First-principles data

(101)-oriented α-cristobalite SiO2 capped with 4.9 OCH3 per nm² of surface, butanethiol adsorbed, 10 Pa gas pressure, 1.63 nm² cell
functional: transition-state theory on optB88-vdW//r²SCAN+rVV10
remark: not checked against measurements
log10 of the equilibrium site occupancy (fraction of sites) by the intact molecule at 250 °C, neglecting reactions: -7.8

Si [Fd-3m], interstitial B at the 90° Shockley partial, Burgers vector 1/6⟨112⟩, line along ⟨110⟩, glide plane (111), core structure: glide set, with the double-period reconstruction, one defect per 15.4 Å of line
functional: dielectric-dependent r²SCAN hybrid on r²SCAN geometries
remark: the same calculation in r2SCAN missed its lab check; the core shifts or is rebuilt, so it depends on the defects' spacing
segregation energy from the bulk (charge state +1) to the dislocation core (charge state 0), Fermi level at mid-gap, sign chosen so that positive means attraction: 2.11 eV

bare W(110), reaction MoO2Cl2 → MoO2Cl* + Cl*, 1.13 nm² cell, gas at 10 Pa
functional: transition-state theory on optB88-vdW//r²SCAN+rVV10
remark: r2SCAN+rVV10 missed its lab check on sticking probabilities; an upper limit; no saddle was found; the adsorbed molecule has a nearly broken bond
log₁₀ of the net reaction rate per surface site (s⁻¹) at 150 °C, side reactions ignored: 4.3
log₁₀ of the net reaction rate per surface site (s⁻¹) at 250 °C, side reactions ignored: 4.2
log₁₀ of the net reaction rate per surface site (s⁻¹) at 350 °C, side reactions ignored: 4.2
log₁₀ of the net reaction rate per surface site (s⁻¹) at 450 °C, side reactions ignored: 4.1

transition structure for formation of IrClF5 and Al(CH3)2F via gas-phase ligand exchange of IrF6 with Al(CH3)2Cl, quartet path
functional: ωB97X-D3(BJ)
r(Al–F) for the bond being formed: 1.68 angstrom
Mayer bond order of the developing aluminum–fluorine bond: 0.96

MoO2Cl2 on am-HfO2 with a surface OH concentration of 6.7×10¹⁴ cm⁻², associative (non-dissociative) adsorption at 0.84 nm⁻²
functional: RPA@PBEsol//r²SCAN+rVV10
remark: not checked against measurements; one small patch, and a learned potential made the glass
adsorption energy (negative if bound): -1.60 eV

amorphous In-Ga-Zn oxide (In:Ga:Zn = 10:1:1), O atom (bonded to 3 In and 1 Zn; 3.58 Å from the defect) at an O vacancy (charge 0; the missing O was bonded to 3 In; nearest metals In at 2.0 Å, In at 2.1 Å, In at 2.3 Å, In at 2.9 Å and Zn at 3.2 Å)
functional: r²SCAN
remark: not checked against measurements; a learned potential made the glass; it may ionize in a larger cell; with the core hole its sign may differ
initial-state ΔBE(O 1s) vs. the O mean in the defect-free film: 0.24 eV
ΔEB(O 1s, initial state) with respect to the same site in the defect-free cell: -0.13 eV

atomic N adsorbed on Al/Sc-terminated Al3Sc(111)
functional: rev-vdW-DF2
Bader charge on the adsorbate (net): -2.10 e
work function change upon adsorption at one adsorbate per 1.16 nm²: 0.09 eV
highest adsorbate normal-mode frequency (harmonic approximation): 610 cm⁻¹

elementary step CH2C(C)C* + * → CHC(C)C* + H* on Ni(111)
functional: RPBE//rev-vdW-DF2
activation energy from the adsorbed reactant: 1.36 eV

V_O with 2 added H near the a-HfO2/a-In3GaZn2O8 interface, 0.5 Å from interface 1 on the amorphous In3GaZn2O8 side
functional: r²SCAN
remark: one site in one model; a lower structure may be missing; not checked against measurements
reaction energy for defect passivation using H2 molecules as source or sink of atoms, Fermi level at the middle of the amorphous In3GaZn2O8 band gap (exothermic negative): -1.17 eV

2×1-reconstructed Si(001) with a single atomic layer of Ge at the surface, otherwise H-saturated, reaction Cl* + H* → HCl(g) (recombinative desorption) with one atom from each of two neighbouring top atoms that aren't dimerised (GeH-Cl and GeH-H), 2.36 nm² simulation cell
functional: RPBE//r²SCAN+rVV10
remark: not checked against measurements
energy of reaction to the separated products: -0.01 eV

Ru Σ7 (0001) twist GB (hcp) with Co, solute coverage of one atom per 1.33 nm²
functional: r²SCAN
remark: only its sign was checked against measurements
solute-induced change in the work of separation per solute atom in the Rice-Wang model, lowest-energy site on either fracture surface (negative = embrittling): -0.08 eV
ΔW_sep (solute at its lowest-energy fracture-surface site): -0.01 J/m^2

single Mg-for-Cu substitution 3.5 Å under the terminating Al plane of θ-CuAl2(001)
functional: rev-vdW-DF2
remark: this method missed its lab check on pure metals
E_f(Mg_Cu) with respect to solid Mg and Cu: 1.63 eV

monoclinic HfO2 in P21/c symmetry with an Si fraction of 6.25% on the cation sites, dopants occupying neighbouring cation planes in turn, the planes normal to c of the polar phase, no applied stress or strain, modeled with a Hf30Si2O64 cell
functional: r²SCAN+rVV10
average effective coordination number of Si: 4.8
mean bond length around Si: 1.777 angstrom
average effective coordination number of Hf: 6.5
mean bond length around Hf: 2.112 angstrom
average effective coordination number of O: 3.1
mean bond length around O: 2.077 angstrom

regular zinc-oxygen bond near the interface of amorphous Al2O3 on amorphous InGaZn4O7, 0.1 Å into the amorphous InGaZn4O7 from interface 2, total charge 0, reaction: Zn-O + H2O → Zn-OH + H-O
functional: RPBE
remark: one path at one site in one model; the bonds that change differ from those named; an end point may not be fully relaxed; more than one step, with one saddle converged; not checked against measurements
activation energy of the forward reaction: 1.57 eV

pseudomorphic Pb on Zr(0001)
functional: RPBE
remark: the same calculation in r2SCAN+rVV10 missed its lab check on wetting; the slab's magnetism may be an artefact
ΔE per atom for adding monolayer 1 from unstrained bulk metal (< 0 for wetting): -0.72 eV
per-atom energy of added monolayer 2 with the unstrained bulk metal as zero: 0.28 eV
Δγ for the first monolayer, bulk-metal reference: -1.25 J/m^2
Eb per atom at 1 ML vs. free atoms (positive = bound): 3.22 eV
ΔE_bury per atom (first ML beneath one substrate layer): 0.77 eV

c-In2O3, S_O center
functional: DD-RSH-CAM
closest sulfur–indium distance, charge state 0: 2.35 angstrom
S dopant offset from the lattice site at q = 0: 0.22 angstrom

amorphous In-Ga-Zn oxide (In:Ga:Zn = 1:3:2), O atom (bonded to 1 In, 2 Ga and 1 Zn; 3.13 Å from the defect) at interstitial H (charge -1; as H on metal; nearest metals Zn at 1.7 Å, Zn at 2.1 Å, Ga at 2.5 Å, In at 3.2 Å and Zn at 3.4 Å)
functional: r²SCAN
remark: such values missed their lab check; a learned potential made the glass; usually not the lowest form at this charge
C_Q(¹⁷O): -2.86 MHz
EFG asymmetry parameter η: 0.69

Li–Ga pair (neutral atoms, isolated), collision treated classically, repulsive wall only, lowest state found, as a function of relative translational energy
functional: scalar-relativistic r²SCAN
remark: not checked against measurements
diffusion cross section at 100 eV: 1.62 Å²
diffusion cross section at 300 eV: 0.821 Å²
diffusion cross section at 1000 eV: 0.324 Å²
diffusion cross section at 3000 eV: 0.124 Å²

surface-bound SiH4 on silicon-terminated C54-TiSi2(111)
functional: optB88-vdW//rev-vdW-DF2
remark: the same calculation in rev-vdW-DF2 missed its lab check; a pose with a barely broken bond is lower; some starts fell apart, so it may be short-lived
adsorption energy E_ads (negative = bound): -0.25 eV

polar orthorhombic (Pca21) ZrO2 with S on 6.25% of the anion sites, no applied stress or strain, modeled with a Zr32O60S4 cell
functional: HSE
mean static dielectric constant at fixed strain: 28.2
εa at fixed strain (static, long axis): 23.6
static dielectric constant along b at fixed strain: 28.2
εc at fixed strain (static, polar axis): 32.8

gas-phase dissociative electron attachment e⁻ + WCp(CO)(NO) → W(CO)(NO)⁻ + Cp
functional: r²SCAN-D4//ωB97X-D3(BJ)
remark: not checked against measurements; a ground state's spin is unsure
0 K thermochemical threshold energy: 3.08 eV

InGaZnO4 in the amorphous state, Zn atom (bonded to 5 O; to 4 O without the defect; 3.44 Å from the defect) at interstitial H (charge +1; as a hydroxyl; nearest metals Ga at 2.4 Å, Zn at 2.6 Å, Ga at 2.6 Å, Ga at 3.1 Å and Zn at 3.1 Å)
functional: HSE06 on r²SCAN geometries
remark: such values missed their lab check; a learned potential made the glass
C_Q (e²qQ/h) of ⁶⁷Zn: 34.2 MHz

an extra Na atom in amorphous Si4O5N2, charge 0, mean over cells' lowest sites
functional: HSE06 on r²SCAN geometries
remark: not checked against measurements; a learned potential made the glass; charge or spin leaves the guest in some cells
incorporation energy relative to an isolated Na atom: -1.82 eV

CH3CHC* dissociation to CH2CHC* and H* on NiSi(010) with mixed Ni/Si termination (indexed with b < a < c)
functional: optB88-vdW//rev-vdW-DF2
remark: the same calculation in rev-vdW-DF2 missed its lab check
activation energy from the adsorbed reactant: 0.96 eV

wurtzite Al0.75Sc0.25N co-doped with Hf on 8.33% of cation sites and C on 8.33% of anion sites, fully relaxed, single Al32Sc12Hf4C4N44 SQS, single domain
functional: r²SCAN+rVV10
remark: not checked against measurements
second-order elastic constant C11: 310 GPa
second-order elastic constant C12: 157 GPa
second-order elastic constant C13: 130 GPa
second-order elastic constant C33: 228 GPa
second-order elastic constant C44: 108 GPa

amorphous gallium zinc oxide with an atomic Ga:Zn ratio of 5:1, Ga atom (bonded to 5 O; 3.17 Å from the defect) at interstitial H (charge -1; as a hydroxyl; nearest metals Ga at 2.3 Å, Zn at 2.8 Å, Ga at 3.0 Å, Ga at 3.1 Å and Ga at 3.1 Å)
functional: HSE06 on r²SCAN geometries
remark: such values missed their lab check; a learned potential made the glass; metals trap two of the electrons, and in HSE06 such forms are almost never as stable as charge +1
NQCC C_Q for Ga-71: 20.6 MHz

aqueous conversion of [Sn(C6H5O7)(H2O)]⁻ (distorted seesaw, singlet, ligand bound by 1 alcohol O and 2 carboxyl O, protonated at carboxyl O) to [Sn(C6H5O7)]⁻ (trigonal pyramidal, singlet, ligand bound by 1 alcohol O and 2 carboxyl O, protonated at carboxyl O), balanced by liquid water; ligand, in any protonation state: citrate
functional: r²SCAN-D4/SMD//B3LYP-D4 with no outer waters
remark: not checked against measurements
standard Gibbs energy difference (products − reactants) at 25 °C: -7.8 kJ mol⁻¹

sinoite (N2OSi2), (Al_Si–V_O) defect complex, charge 0, spin 1/2, about C1 symmetry, nucleus: N with 2 Si at 1.69 to 1.70 Å and 1 Al at 1.80 Å, 3.88 Å from the atom with the most spin
functional: PBEsol on HSE06 geometries
remark: this charge is never the stable one
¹⁴N isotropic hyperfine coupling constant: 9.04 MHz
¹⁴N dipolar HFCC A_dip (A∥ = A_iso + 2A_dip): 1.49 MHz
e²Qq/h (¹⁴N): -1.65 MHz
Voronoi atomic spin population ρ: 0.031 electrons

reaction NbCp(CO)4(g) + 2 SiCl4(g) + 29/6 H2(g) → NbSi2(s) + 5/3 CH3CCH(g) + 4 CO(g) + 8 HCl(g)
functional: RPBE//rev-vdW-DF2
remark: this method missed its lab check, putting depositions too far uphill
reaction energy (electronic): 9.14 eV
free energy of reaction, ΔGr, at 200 °C and a partial pressure of 1 bar for each gas: 4.41 eV
free energy of reaction, ΔGr, at 300 °C and a partial pressure of 1 bar for each gas: 3.46 eV
free energy of reaction, ΔGr, at 400 °C and a partial pressure of 1 bar for each gas: 2.53 eV

wurtzite AlN with 8.33% In on the cation sublattice, (0001) layer biaxially strained by 0%, one quasi-random Al44In4N48 structure, one polar domain
functional: LDA
remark: the same calculation in r2SCAN+rVV10 missed its lab check
d33,f along the film normal: 4.27 pm/V

a-Al2O3 (7.2 OH/nm²), C atom (bonded to 3 H and Si; C-Si 1.88 Å) of intact adsorbed SiMe2(NMe2)2, adsorbate coverage of 0.90 per nm²
functional: r²SCAN ΔSCF on r²SCAN+rVV10 geometries
remark: its lab check passed, but had no case like this; one small patch, and a learned potential made the glass; the surface is metastable, as it has a lower form
binding energy Eb of the carbon 1s level with respect to the vacuum level of the surface without adsorbates (calibrated to one measured line): 290.22 eV

TiF4* + AlI2* → AlFI2* + TiF3* step on the (110) surface of Al3Ti with Al termination
functional: harmonic transition-state theory on r²SCAN+rVV10//rev-vdW-DF2
remark: the same calculation in rev-vdW-DF2 missed its lab check on barriers
log10(kf/s⁻¹) at 200 °C, per site at unit coverages: 5.7
log10(kf/s⁻¹) at 300 °C, per site at unit coverages: 7.0
log10(kf/s⁻¹) at 400 °C, per site at unit coverages: 7.9